Calculated properties

At the DFT (r2SCAN) level, Cu3Ti4O12 (Im-3) shows a first-neighbor distance r(Cu–O) of 1.87 Å and a first-neighbor distance r(Ti–O) of 1.97 Å. According to r²SCAN+rVV10, orthorhombic S2SnY4 (Cmcm) has a first-neighbor distance r(Y–S) of 2.67 Å and a first-neighbor distance r(Y–Sn) of 3.03 Å.